harmonic transition-state theory on optB88-vdW//rev-vdW-DF2 predicts that dissociation of adsorbed SiFI3 into SiFI2* and I* on Si-terminated t-WSi2(112) (tetragonal) (remark: the same calculation in rev-vdW-DF2 missed its lab check on barriers; the surface itself rearranges; the saddle is mainly another motion than the bond's breaking) has a log10 of the backward rate constant in s⁻¹ (300 °C, per site at unit coverages) of -3.2.
scalar-relativistic ωB97M-V gives the isolated neutral F–Cl diatomic system (energy: CM frame, scattering: classical, potential: repulsive part, state: lowest found) (remark: not checked against measurements) a momentum-transfer cross section (at 100 eV) of 2.07 Å², a momentum-transfer cross section (at 300 eV) of 1.24 Å², a momentum-transfer cross section (at 1000 eV) of 0.552 Å² and a momentum-transfer cross section (at 3000 eV) of 0.219 Å².